Simulation summary

Formula	Case	Theory	Remark	Ionization energy (IE) on the side with the higher vacuum energy [eV]	Lower of the two faces' vacuum levels minus the valence band edge energy [eV]	Electron affinity χ on the side with the higher vacuum level [eV]	Electron affinity (EA) on the lower-vacuum-level side [eV]	Calculated energy gap (counting any surface states) [eV]
a free-standing (100) film of 6 cation layers cut from monoclinic (P21/c) HfO2	with 1 × (O added as a peroxide) on each face per 27 Å² cell	one-shot HSE06 on r2SCAN+rVV10 orbitals and geometries	not checked against measurements; the k-mesh can miss a band edge	8.58	7.66	3.97	3.05	4.6